r2SCAN+rVV10 gives the reaction RuO4 → RuO3* + O* at a full inhibitor layer of butylamine (bound by BuNH2 → C4H10N* + ½ H2; 5.6 per nm²) on pristine TiN(100) (lateral cell area: 1.78 nm²) (remark: not checked against measurements; an unconfirmed saddle; other bonds change too; the inhibitors move aside, over an unknown barrier) a transition-state energy (relative to the separated reactants) of -5.75 eV and a shift of the transition-state energy by the inhibitor (inhibited less uninhibited surface, each at its best site) of 1.24 eV. r2SCAN+rVV10 gives fluorinated In₂O₃(111) in the bixbyite structure, with 3.4 bridging F nm⁻², after replacing 1.1 O nm⁻² by 2 F each (lateral cell area of 1.78 nm²) a highest occupied level of the slab's upper half (relative to vacuum) of -7.38 eV and a lowest unoccupied level of the slab's upper half (relative to vacuum) of -5.52 eV. HSE06 gives Se_O in IGZO [P2/m] (cation-ordered model, O sublattice site surrounded by 2 Ga + 2 Zn at 2.03 Å on average, spin moment 1 μB at charge +1 and 0 μB at charge 0, higher-energy local minimum at charge 0) (remark: one charge is never the lowest (negative U); such energies were too low in their lab check) a vertical emission energy if radiative (electron capture at charge +1) of 1.00 eV, a vertical photoionization energy (electron release from charge 0) of 2.49 eV, a vertical emission energy if radiative (hole capture at charge 0) of 0.53 eV and a vertical photoionization energy (hole release from charge +1) of 2.02 eV. HSE06 predicts that an O vacancy near the interface of HfO₂ on SiO₂ on Si(001) (depth 2.2 Å in a-SiO₂ from interface 4, the lower face of Si(001), with 2 Si nearest neighbours) (remark: one site in one model; one charge is only metastable; a nearby site is lower; a lower state of another sort isn't counted; this method missed its lab check) has a transition level above valence band of Si (+2/+1) of -0.67 eV, a transition level below conduction band of Si (+2/+1) of 1.80 eV, a transition level above valence band of amorphous HfO2 (+2/+1) of 2.54 eV, a transition level below conduction band of amorphous HfO2 (+2/+1) of 3.01 eV, a transition level above valence band of amorphous SiO2 (+2/+1) of 3.13 eV and a transition level below conduction band of amorphous SiO2 (+2/+1) of 4.34 eV.